With GGA-PBEsol, we obtain for the band of the bend of OH bonded to Hf and two Zr (the lower in wavenumber of 2 such; one mode per cell) at the reacting site before the step O-HfCl3* + H2O → O-HfCl2(OH)* + HCl (earlier: HfCl4 binds at O-H and loses Cl as HCl) on hydroxylated monoclinic ZrO2(-111) slab carrying 4.5 bridging OH groups per square nanometer (1.3 nm² per periodic cell) (remark: not checked against measurements; rough, from few k-points) an infrared intensity (per cell, summed over both in-plane directions) of 190 km/mol.
Calculations on the band of the Si-Si stretch of SiH2 bonded to two Si (mixed with the Si-Si stretch of SiH3 bonded to Si; one mode per cell) at the reacting site after the step Si2H6(g) → Si2H5* + H* (at an adatom and the nearest rest atom (bare Si and bare Si)) on clean Si(111) surface in its 2×2 reconstruction with adatoms (1.5 nm² per periodic cell) with GGA-PBEsol (remark: not checked against measurements; the product may have lower forms; rough, from few k-points) yield an infrared intensity (per cell, summed over both in-plane directions) of 10 km/mol.
Calculations on the band of the symmetric C-H stretch of CH3 bonded to Si (3 modes per cell) at the reacting site after the step O-H* + SiMe3(NMe2) → O-SiMe3* + HNMe2 on α-quartz SiO2(10-10) with 7.6 vicinal silanols per nm² (1.3 nm² cell) with HSE06-D3(BJ) (remark: not checked against measurements; the product may have lower forms) yield an infrared intensity (per cell, field normal to the surface) of 8.0 km/mol.
With r2SCAN+rVV10, we obtain for the band of the scissor of CH2 bonded to C and S (one mode per cell) at the reacting site after the step EtSH → SEt* + H* (EtSH dissociates at a bond to H) on bare Co(0001) (0.8 nm² cell) (remark: not checked against measurements; the product may have lower forms) an infrared intensity (per cell, field normal to the surface) of 0.4 km/mol.
Calculations on the band of the Mo-O stretch of OH bonded to two La and Mo (one mode per cell) at the reacting site after the step O-H* + MoO2Cl2 → O-MoO2Cl* + HCl on hydroxylated hexagonal La2O3(0001), with 10.0 OH per nm² (1.2 nm² cell) with rev-vdW-DF2 (remark: not checked against measurements; one of several forms of this termination; the product may have lower forms) yield an infrared intensity (per cell, field normal to the surface) of 0.9 km/mol.
Calculations on the band of the Ga-O stretch of OH bonded to Ga (2 modes per cell) at the reacting site after the step O-GaMe2* + H2O → O-GaMe(OH)* + CH4 (earlier: GaMe3 binds at O-H and loses Me as CH4) on amorphous InGaZnO4 surface with 6.9 OH groups per nm² (1.2 nm² per periodic cell) with GGA-PBEsol (remark: not checked against measurements; one small patch, and a learned potential made the glass; the product may have lower forms) yield an infrared intensity (per cell, field normal to the surface) of 12 km/mol.
With GGA-PBEsol, we obtain for the band of the Mo-F stretch of F bonded to Mo (the lower in wavenumber of 2 such; one mode per cell) at the reacting site after the step O-H* + MoF6 → O-MoF5* + HF on hydroxylated α-Al2O3(0001) slab bearing 15.3 bridging OH per square nanometer of surface (1.4 nm² per periodic cell) (remark: not checked against measurements; the product may have lower forms; less sure, as it couples to atoms that were held; rough, from few k-points) an infrared intensity (per cell, summed over both in-plane directions) of 70 km/mol.
With r2SCAN+rVV10, we obtain for the band of the symmetric N-H stretch of NH2 bonded to Si (one mode per cell) at the reacting site after the step N-H* + HfCl4 → N-HfCl3* + HCl on β-Si3N4(0001) with 6.0 NH2 and 6.0 NH per nm² (1.5 nm² cell) (remark: not checked against measurements; the product may have lower forms) an infrared intensity (per cell, field normal to the surface) of 3.3 km/mol.
With rev-vdW-DF2, we obtain for the band of the antisymmetric Ru-C stretch of CH bonded to two C and Ru (mixed with the skeletal bend at CH bonded to two C and Ru; the higher in wavenumber of 2 such; 3 modes per cell) at the reacting site after the step Ru(EtCp)2 → C14H17Ru* + H* (Ru(EtCp)2 dissociates at a C-H bond of an ethyl's CH3) on bare Ir(111) (1.0 nm² cell) (remark: not checked against measurements; the product may have lower forms) an infrared intensity (per cell, field normal to the surface) of 3.4 km/mol.
With GGA-PBEsol, we obtain for the band of the symmetric C-H stretch of CH3 bonded to N (6 modes per cell) at the reacting site after the step Hf(NMe2)4 → Hf(NMe2)3* + NMe2* on bare (10-10) surface of AlN (0.9 nm² per periodic cell) (remark: not checked against measurements; the product may have lower forms) an infrared intensity (per cell, field normal to the surface) of 100 km/mol.
With r2SCAN+rVV10, we obtain for the band of the umbrella of CH3 bonded to Si (3 modes per cell) at the reacting site after the step O-H* + SiMe3(NMe2) → O-SiMe3* + HNMe2 on amorphous HfO2 with 6.7 OH per nm² (1.2 nm² cell) (remark: not checked against measurements; one small patch, and a learned potential made the glass; the product may have lower forms) an infrared intensity (per cell, field normal to the surface) of 35 km/mol.
Calculations on the band of the umbrella of CH3 bonded to Pt (2 modes per cell) at the reacting site after the step Pt(MeCp)Me3 → Pt(MeCp)Me2* + Me* on Ru(0001), with a quarter layer of O in hcp hollows (2×2) (1.0 nm² cell) with r2SCAN+rVV10 (remark: not checked against measurements; the product may have lower forms) yield an infrared intensity (per cell, field normal to the surface) of 0.2 km/mol.
With GGA-PBEsol, we obtain for the band of the rock of CH2 bonded to C and N (mixed with the rock of CH3 bonded to C; the lower in wavenumber of 2 such; 4 modes per cell) at the reacting site after the step Hf(NEtMe)4 → Hf(NEtMe)3* + NEtMe* on bare Ge(100), with buckled dimers (p(2×2)) (1.3 nm² cell) (remark: not checked against measurements; another conformer than in r2SCAN+rVV10; the product may have lower forms; rough, from few k-points) an infrared intensity (per cell, summed over both in-plane directions) of 21 km/mol.
Calculations on the band of the Mo-F stretch of F bonded to Mo and W (one mode per cell) at the reacting site before the step WF4* → WF3* + F* (earlier: WF6 dissociates at its bond to F, then the fragment gives F to the face) on clean Mo(110) (1.1 nm² per periodic cell) with GGA-PBEsol (remark: not checked against measurements) yield an infrared intensity (per cell, field normal to the surface) of 1.9 km/mol.
With rev-vdW-DF2, we obtain for the band of the O-H stretch of hydrogen-bonded OH bonded to three Mg (the lower in wavenumber of 2 such; one mode per cell) at the reacting site after the step O-H* + Hf(NMe2)4 → O-Hf(NMe2)3* + HNMe2 on hydroxylated MgO(111), with 13.1 bridging OH per nm² (0.9 nm² per periodic cell) (remark: not checked against measurements; the product may have lower forms) an infrared intensity (per cell, field normal to the surface) of 160 km/mol.
With r2SCAN+rVV10, we obtain for the band of the bend of OH bonded to Ga (mixed with the rock of CH3 bonded to Si; the lower in wavenumber of 2 such; 2 modes per cell) at the reacting site after the step O-H* + SiMe3(NMe2) → O-SiMe3* + HNMe2 on saturated GaAs(110) with one Ga–OH bond per topmost Ga and one As–H bond per topmost As (1.4 nm² per periodic cell) (remark: not checked against measurements; the product may have lower forms) an infrared intensity (per cell, field normal to the surface) of 5.4 km/mol.
Calculations on the band of the umbrella of CH3 bonded to Si (3 modes per cell) at the reacting site after the step O-H* + SiMe3(NMe2) → O-SiMe3* + HNMe2 on TiN(111), with a full layer of O in the places of the next N, and H on one O in three (0.9 nm² cell) with rev-vdW-DF2 (remark: not checked against measurements; an idealized termination; the product may have lower forms) yield an infrared intensity (per cell, field normal to the surface) of 20 km/mol.
Calculations on the band of the antisymmetric deformation of CH3 bonded to Zn (2 modes per cell) at the reacting site after the step Zn(CH3)2(g) + H* → ZnCH3* + CH4(g) (at a surface P atom; with one H on each dimer) on H-terminated In0.5Ga0.5P(001) with 2×2 periodicity (1.3 nm² per periodic cell) with r2SCAN+rVV10 (remark: not checked against measurements; the product may have lower forms) yield an infrared intensity (per cell, field normal to the surface) of 0.1 km/mol.
Calculations on the band of the bend of CH bonded to two C and Ru (the 6th highest in wavenumber of 6 such; 3 modes per cell) at the reacting site after the step RuCp2 → Ru(C5H5)* + C5H5* on bare Rh(111) (1.0 nm² cell) with GGA-PBEsol (remark: not checked against measurements; the product may have lower forms) yield an infrared intensity (per cell, field normal to the surface) of 0.1 km/mol.